Calculations on Zn_Y in C-type Y2O3 (charge 0, spin 1/2, on the Y site with 6 O at a mean 2.28 Å, about C1 symmetry, nucleus: Zn with 4 O at 2.00 to 2.21 Å, part of the defect, 2.86 Å from the atom with the most spin) with PBEsol on HSE06 geometries (remark: a lower, rearranged state exists; the sign means little, as η is near 1) yield a ⁶⁷Zn quadrupolar coupling constant C_Q of 6.68 MHz.
With r2SCAN+rVV10, we obtain for the reaction O-H* + TaCl5 → O-TaCl4* + HCl (first ligand exchange) on (001) surface of monoclinic ZrO2, hydroxylated with 7.5 bridging OH per nm² (1.07 nm² surface cell) an ε_HOMO of the starting slab relative to the vacuum level of -7.10 eV, a lowest unoccupied energy level of the starting slab with respect to vacuum of -2.71 eV, a top of the slab's occupied states referenced to vacuum after the step once any gaseous product has left of -7.62 eV and an E_LUMO − E_vac of the slab after reaction, with any gaseous byproduct removed of -4.09 eV.
With PBEsol with spin-orbit coupling, we obtain for an SnS-type monolayer of Sn2SSe (Sn and S above, Sn and Se below) (relaxed from a polar start) (remark: not checked against measurements) a VBM vs. top-side vacuum level at fractional position 0.80 along Γ–X, counted from Γ of -4.251 eV and an E_C − E_vac,top at 0.84 of the Γ→Y path of -3.436 eV.
Calculations on the reaction P2(g) → P2* (adsorption of a growth species) on clean GaAs (111)A substrate with the (2×2) surface structure (surface cell area 1.66 nm²) with HSE06-D3(BJ)//r2SCAN+rVV10 (remark: not checked against measurements) yield an energy of adsorption (negative when energetically favourable) of -1.16 eV.
Calculations on an ordered monolayer of the sulfonic acid C6H6O3S (R-SO3H → RSO3* + H*, R = phenyl, H* on a surface anion) on bare tetragonal SrTiO3(001), TiO2-ended (areal density 4.95 nm⁻², 3-molecule supercell) with optB88-vdW on rev-vdW-DF2 geometries (remark: not checked against measurements) yield a ΔE_rxn per molecule (vs uncoated surface + gas, negative if favourable) of -2.45 eV.
Calculations on Cl trapped at a vacancy of N in Nb4N3 (I4/mmm) (the lowest of the inequivalent N sites, Cl next to 6 Nb and 8 N) with r2SCAN yield an energy quantum of the softest of the three localised chlorine vibrations with the host held fixed of 34 meV, an energy quantum of the second-highest of the three localised chlorine vibrations with the host held fixed of 42 meV and a highest Cl vibrational frequency ħω in the rigid-lattice approximation of 42 meV.
With r2SCAN+rVV10, we obtain for the band of the Mo-O stretch of O bonded to C and three Mo (the higher in wavenumber of 2 such; one mode per cell) at the reacting site before the step OMe* → H2C=O* + H* (earlier: OMe is adsorbed alone) on Mo(110) with no preadsorbed species (1.1 nm² supercell) (remark: not checked against measurements) an absolute IR intensity A per cell (E-field perpendicular to the surface) of 0.0 km/mol.
Calculations on As on Te's site next to P on Te's site in zinc-blende CdTe (F-43m) (charge +2) with r2SCAN (remark: such values missed their lab check, which had only other elements) yield a Te 3d initial-state CLS (binding-energy scale, perfect-crystal reference) of one atom at a distance of 4.2 Å from the defect centre of 0.13 eV, a Te 3d initial-state CLS (binding-energy scale, perfect-crystal reference) of one atom at a distance of 4.4 Å from the defect centre of 0.52 eV, a Cd 3d initial-state CLS (binding-energy scale, perfect-crystal reference) of one atom at a distance of 4.8 Å from the defect centre of 0.31 eV, a Te 3d initial-state CLS (binding-energy scale, perfect-crystal reference) of one atom at a distance of 5.0 Å from the defect centre of 0.45 eV, a Te 3d initial-state CLS (binding-energy scale, perfect-crystal reference) of one atom at a distance of 5.3 Å from the defect centre of 0.52 eV and an initial-state Te 3d BE shift vs. pristine bulk (one atom at 5.7 Å from the defect center, lower-valued of 2 distinct environments there) of 0.33 eV.
Calculations on randomly placed Ni atoms on Rh sites in RhAl (Pm-3m) (2.8 per 100 lattice sites, or 6% of the Rh sites, atoms at rest, averaged over directions) with LDA + Kubo-Greenwood on PBEsol geometries (remark: the extrapolation to zero broadening is over 20% unsure) yield a ρ_0 of 12.9 μΩ cm and a specific residual resistivity of the defects ρ_0/c of 4.6 μΩ cm per % of sites.
Calculations on F⁻-mediated splitting of Ge(OH)3-OGe(OH)3 (GeO2 model cluster) at its Ge–O bond under aqueous conditions (extra explicit waters: 4, etchant: 1 M, mechanism: associative) with ωB97M-V/SMD//B3LYP-D4 (remark: this method missed its lab check) yield a G_rel of the reactant complex (RC) at 25 °C, with the infinitely separated reactants set to zero of -10.2 kJ/mol, a Gibbs free energy of the first transition state (Ge-F bond formation) relative to the separated reactants at 25 °C of 1.3 kJ/mol, a G_rel of the 1st intermediate (adduct, T = 25 °C, referenced to separated reactants) of -14.7 kJ/mol, a Gibbs free energy of the second transition state (H transfer) relative to the separated reactants at 25 °C of 45.7 kJ/mol, a second-intermediate free energy referenced to the free reactants (adduct, 25 °C) of 39.6 kJ/mol and a G_rel of the 3rd TS (Ge–O bond scission with H transfer, T = 25 °C, zero at isolated reactants) of 44.2 kJ/mol.
With optB88-vdW on rev-vdW-DF2 geometries, we obtain for an ordered monolayer of the thiol C10H5F17S (R-SH → RS* + ½ H2, R = 1H,1H,2H,2H-perfluorodecyl) on bare (111)-oriented rhodium surface (areal density 2.3 nm⁻², 1-molecule supercell) (remark: not checked against measurements) a ΔE_rxn per molecule (vs uncoated surface + gas, negative if favourable) of -2.96 eV.
With HSE06 on r2SCAN geometries, we obtain for an O atom (bonded to 1 In and 3 Zn; 2.85 Å from the defect) at an O vacancy holding two H (charge 0; as two H on metals; the missing O was bonded to 2 In and 2 Zn; nearest metals Zn at 2.1 Å, Zn at 2.1 Å, In at 2.2 Å, In at 2.8 Å and Zn at 3.2 Å) in amorphous InZnO_x (In/Zn = 1/5) (remark: such values missed their lab check; a learned potential made the glass) a C_Q (e²qQ/h) of ¹⁷O of -2.22 MHz.
Calculations on the reactant-side complex on the gas-phase abstraction pathway from Si(OCH3)4 + Br to Si(OCH2)(OCH3)3 + HBr (2S+1 = 2) with ωB97M-V//ωB97X-D3(BJ) (remark: not checked against measurements) yield a 298 K enthalpy referenced to the isolated reactants of -10.8 kJ/mol.
Calculations on the etch step (*N)2Si(OH)2 + H2O(g) + H2O(g) → (*N)Si(OH)3 + *NH + H2O(g) (H2O breaking the Si-N back bond, with a second H2O as the proton's relay; once the site has reacted with 1 H2O; the site also has a dative bond to *NH2) on β-Si3N4(0001) with 6.0 NH2 and 6.0 NH per nm² (1.50 nm² cell) with HSE06-D3(BJ)//r2SCAN+rVV10 with a ωB97M-V cluster correction (remark: r2SCAN+rVV10 missed its lab check on barriers; a higher saddle may lie on the way; a lower path may exist; includes the relief of any strain from the step before; other bonds change too) yield an activation energy, E_a, relative to an intermediate of 2.15 eV, an energy of the transition state with respect to the infinitely separated reactants of 1.04 eV and an energy barrier for the back reaction from the adsorbed product complex of 2.79 eV.
With r2SCAN+rVV10//rev-vdW-DF2, we obtain for the reaction ZrCpCl3* → Zr(cyclo[CCHCHCHCH])Cl3* + H* on Si-terminated ZrSi2(021) (axes c < a < b) (remark: the same calculation in rev-vdW-DF2 missed its lab check; the barrier may be too low, as DFT didn't follow the whole path) a transition-state energy relative to the adsorbed reactant of 1.30 eV and a TS energy vs. gas-phase reactant of -0.24 eV.
Calculations on an O atom (in C5MoO5; bonded to C, and to 3 Ta of the surface; one of 3 alike) of the adsorbed product of the step Mo(CO)6 → Mo(CO)5* + CO* on bare (110)-oriented tantalum surface (adsorbed at a surface density of 0.81 × 10¹⁴ per cm²) with r2SCAN ΔSCF on r2SCAN+rVV10 geometries (remark: its lab check passed, but had no case like this; the product may have lower forms) yield an E_B(O 1s) (E_F = 0, calibrated to one experimental line) of 532.09 eV.
With r2SCAN with HSE06 band edges, we obtain for Co_Al in cubic Ga3AlP4 (P-43m) (ordered alloy, under the most favorable growth conditions for the defect, Δμ_Co = -0.38 eV and Δμ_Al = -0.83 eV relative to the elemental phases) (remark: an unsure finite-size correction; not checked against measurements) a ΔE_f(q = -3) with the Fermi energy at the VBM of 7.43 eV.
With PBEsol, we obtain for the band of the torsion of OH bonded to Ge (the lower in wavenumber of 2 such; one mode per cell) at the reacting site after the step O-H* + SiMe3(NMe2) → O-SiMe3* + HNMe2 on Ge(100)-(2×1) surface made up of H–Ge–Ge–OH dimers with all OH groups on one side of the row (1.3 nm² supercell) (remark: not checked against measurements; the product may have lower forms) an absolute IR intensity A per cell (E-field perpendicular to the surface) of 1.9 km/mol.
With HSE06, we obtain for the V_N–Ge_Al complex in AlN (overall spin moment 0 μB when the defect charge is +2, 1 μB when it is +1) (remark: such values missed their lab check) a PL band width W(0 K) for electron capture by the +2 state of 0.50 eV and a free-to-bound emission linewidth at 0 K (hole capture in charge state +1) of 0.49 eV.
With HSE06 on r2SCAN geometries, we obtain for an O atom (bonded to 4 In at 2.12 to 2.62 Å) in amorphous In-Zn oxide (In:Zn = 5:1) (defect-free, quenched sample 3) (remark: such values missed their lab check; a learned potential made the glass) a C_Q (e²qQ/h) of ¹⁷O of 3.93 MHz.
Calculations on acetylacetone (enol) adsorbed on α-quartz SiO2(0001) with 9.7 F per nm² (non-dissociative adsorption, θ = 0.70 nm⁻²) with r2SCAN+rVV10 yield a q_ads (Bader, net) of 0.02 e and a shift in the local vacuum level above the surface upon adsorption of -0.71 eV.
With HSE06, we obtain for Fe_Ti in anatase TiO2 (overall spin moment 5 μB when the defect charge is -1, 4 μB when it is -2) a generalized coordinate change ΔQ, charge states -1/-2 of 0.96 amu^½ Å and a ΔR_max between charge states -1 and -2 of 0.07 Å.
Calculations on HfO2:La,H (P21/c monoclinic) with 6.25% cation-site La and 3.12% anion-site H (zero pressure, one Hf30La2O62H2 SQS) with LDA (remark: not checked against measurements) yield an ε_∞ (mean) of 5.01.
Calculations on a Ge vacancy near the interface between SiO2 and relaxed Si0.25Ge0.75(001) (at a depth of 4.7 Å in the Si0.25Ge0.75 from interface 2, with 3 Ge + 1 Si as nearest neighbors) with TASK (remark: one site in one model; shallow levels aren't counted; includes a wider rearrangement of the stack; a broken-symmetry spin state) yield an equilibrium trap charge state with the Fermi level at E_v of Si0.25Ge0.75 of 0.00 e and a favored charge state under n-type-limit conditions, E_F = E_C of Si0.25Ge0.75 of -2 e.